At the PET-OMAD-S (machine-learned potential) level, a Ti atom occupying a Nb lattice site (14-fold site) in Nb3N (#62) (1 in 24) shows a substitutional energy of -0.46 eV.

According to GGA-PBEsol, a Hg atom occupying a Cu lattice site (site 2 of 2) in Cu2I3 (#9) (1 in 12) has a substitutional energy of -0.30 eV.

At the HSE06 level, a S atom occupying a Te lattice site in FrKAg2Te2 (#164) (1 in 8) (remark: doubtful: it includes the strain energy of another functional's geometry) shows a substitutional energy of 0.35 eV.

According to GGA-PBEsol, Pb substituting for In in InGaAl2O6 (R3m) (1 in 4) (remark: doubtful: it includes the strain energy of another functional's geometry) has a substitutional energy of 2.99 eV.

At the MS1 level, Y substituting for Hf in HfCrSi (Pnma) (1 in 8) (remark: doubtful: it includes the strain energy of another functional's geometry) shows a substitutional energy of 1.12 eV.

At the PET-OMat-S (machine-learned potential) level, a Ga atom occupying a Hg lattice site (site 3 of 4) in ordered Mg0.2Hg0.8Te (#8) (1 in 12) shows a substitutional energy of -0.24 eV.

According to GGA-PBEsol, a Zr atom occupying a Pt lattice site in A15 Nb3Pt (#223) (1 in 8) has a substitutional energy of 1.92 eV.

At the SCAN+rVV10 level, an As atom occupying a Si lattice site (site 7 of 10) in SnGeSi10 (#25) (1 in 20) (remark: doubtful: it includes the strain energy of another functional's geometry) shows a substitutional energy of 0.48 eV.

At the r²SCAN level, a Si atom occupying a Ge lattice site in ordered SrZnGe0.5Sn0.5 (#187) (1 in 4) shows a substitutional energy of 0.39 eV.

At the r²SCAN level, a Pb atom occupying an In lattice site in InGaAlN3 (#186) (1 in 8) shows a substitutional energy of 2.66 eV.

According to SCAN, a Sc atom occupying a Ti lattice site in TiMoMn4 (#216) (1 in 4) (remark: doubtful: it includes the strain energy of another functional's geometry) has a substitutional energy of 0.76 eV.

According to GGA-PBEsol, a Sn atom occupying a Sb lattice site (site 4 of 6) in ordered In0.625Al0.375Sb (#38) (1 in 16) has a substitutional energy of 0.75 eV.